Simulation summary

Crystal	Space group	Functional	Result
PtSrSi2	R-3m	PET-OMat-S (machine-learned potential)	second-order elastic constant C44 39.97 GPa; νH 0.363; speed of sound (longitudinal, polycrystalline) 4.022 km/s; transverse sound velocity vt of the polycrystalline aggregate 1.866 km/s; elastic Debye temperature θD 227.3 K
AlGa3As3Sb	R3m	PET-MAD-S 1.6 (machine-learned potential)	second-order elastic constant C44 32.83 GPa; νH 0.248; empirically estimated Vickers hardness 5.535 GPa; speed of sound (longitudinal, polycrystalline) 4.689 km/s; transverse sound velocity vt of the polycrystalline aggregate 2.715 km/s; elastic Debye temperature θD 309.6 K
CsGeO6I	P312	SevenNet-0 (machine-learned potential)	second-order elastic constant C44 9.58 GPa; νH 0.288; speed of sound (longitudinal, polycrystalline) 3.871 km/s; transverse sound velocity vt of the polycrystalline aggregate 2.111 km/s; elastic Debye temperature θD 270.2 K
Cd3HgS3Te	R3m	Stillinger-Weber (force field)	second-order elastic constant C44 27.30 GPa; νH 0.277; speed of sound (longitudinal, polycrystalline) 4.018 km/s; transverse sound velocity vt of the polycrystalline aggregate 2.231 km/s; elastic Debye temperature θD 247.3 K
Zn3CuSc2	R-3m	PET-OMat-S (machine-learned potential)	second-order elastic constant C44 42.13 GPa; νH 0.284; speed of sound (longitudinal, polycrystalline) 4.906 km/s; transverse sound velocity vt of the polycrystalline aggregate 2.693 km/s; elastic Debye temperature θD 350.5 K
Hg3Cd3S2Se4	P3m1	DFT (PBEsol)	second-order elastic constant C44 12.65 GPa; νH 0.375; speed of sound (longitudinal, polycrystalline) 3.318 km/s; transverse sound velocity vt of the polycrystalline aggregate 1.485 km/s; elastic Debye temperature θD 165.6 K
AgHf3	P4/mmm	PET-OMat-S (machine-learned potential)	second-order elastic constant C44 73.06 GPa; νH 0.305; speed of sound (longitudinal, polycrystalline) 3.712 km/s; transverse sound velocity vt of the polycrystalline aggregate 1.965 km/s; elastic Debye temperature θD 237.0 K
V4ZnC2S	P-6m2	SevenNet-0 (machine-learned potential)	second-order elastic constant C44 51.33 GPa; νH 0.362; speed of sound (longitudinal, polycrystalline) 5.928 km/s; transverse sound velocity vt of the polycrystalline aggregate 2.757 km/s; elastic Debye temperature θD 408.2 K
La2Cu2GeSn	P-6m2	HSE06 hybrid DFT	second-order elastic constant C44 48.38 GPa; νH 0.240; speed of sound (longitudinal, polycrystalline) 4.398 km/s; transverse sound velocity vt of the polycrystalline aggregate 2.571 km/s; elastic Debye temperature θD 295.4 K
Al6P5As	P3m1	GFN1-xTB (tight binding)	second-order elastic constant C44 31.48 GPa; νH 0.278; empirically estimated Vickers hardness 5.442 GPa; speed of sound (longitudinal, polycrystalline) 6.812 km/s; transverse sound velocity vt of the polycrystalline aggregate 3.779 km/s; elastic Debye temperature θD 450.9 K
Cd2SnSiP4	I-4	PET-OMat-S (machine-learned potential)	second-order elastic constant C44 45.79 GPa; νH 0.277; speed of sound (longitudinal, polycrystalline) 4.983 km/s; transverse sound velocity vt of the polycrystalline aggregate 2.770 km/s; elastic Debye temperature θD 318.9 K
PtMo2W	P42/mmc	MACE-MPA-0 (machine-learned potential)	second-order elastic constant C44 62.04 GPa; νH 0.379; speed of sound (longitudinal, polycrystalline) 5.458 km/s; transverse sound velocity vt of the polycrystalline aggregate 2.410 km/s; elastic Debye temperature θD 323.6 K
MgLuCuP2	P3m1	DFT (PBEsol)	second-order elastic constant C44 47.43 GPa; νH 0.231; speed of sound (longitudinal, polycrystalline) 4.697 km/s; transverse sound velocity vt of the polycrystalline aggregate 2.779 km/s; elastic Debye temperature θD 350.7 K
In5B2Sb7	I-4m2	PET-OMat-S (machine-learned potential)	second-order elastic constant C44 28.52 GPa; νH 0.301; empirically estimated Vickers hardness 3.250 GPa; speed of sound (longitudinal, polycrystalline) 3.672 km/s; transverse sound velocity vt of the polycrystalline aggregate 1.958 km/s; elastic Debye temperature θD 208.2 K
PdPtFeV	I-4m2	PET-OMat-S (machine-learned potential)	second-order elastic constant C44 108.7 GPa; νH 0.282
Li4Cs4PoTe3	I4mm	PET-MAD-S 1.6 (machine-learned potential)	second-order elastic constant C44 6.96 GPa; νH 0.263; speed of sound (longitudinal, polycrystalline) 2.589 km/s; transverse sound velocity vt of the polycrystalline aggregate 1.467 km/s; elastic Debye temperature θD 147.5 K